Calculated properties

gas-phase dissociative electron attachment e⁻ + nPrCOOH → nPr + HOCO⁻, parent molecule: butyric acid | PBE0-D3(BJ)//ωB97X-D3(BJ) (remark: not checked against measurements) | 0 K thermochemical threshold energy: 2.63 eV
amorphous Si3N4 with 4.3 NH2 and 4.3 NH per nm², carrying the product of N-H* + Ru(EtCp)(dmpd) → N-Ru(EtCp)* + Hdmpd, reaction Ru(EtCp)* + H2 → RuH* + EtCpH, 1.16 nm² surface unit cell | ωB97M-V//r²SCAN+rVV10 (remark: not checked against measurements; its edge-sharing tetrahedra may be unusually reactive; one patch of a glass that a learned potential made; the precursor's own reaction is doubtful; the reference surface relaxed to a lower form; the slab has a lower form; the surface rearranged as it relaxed) | reaction energy to the adsorbed products, relative to the separated reactants: 0.60 eV | ΔE_r for non-interacting reactants going to non-interacting products: 2.99 eV | product desorption energy: 2.38 eV